DFT results

Tl2S3 (Cc)
functional: r2SCAN+rVV10
shear modulus μ: 11 GPa
Young's modulus: 29 GPa

GdAsO3 (P21/c)
functional: r²SCAN
remark: the magnetic order is undecided
largest atom-resolved magnetic moment: 6.90 μB
net magnetization: 1.26 T
lowest energy among non-FM spin configurations, referenced to FM: 0.0 meV per magnetic atom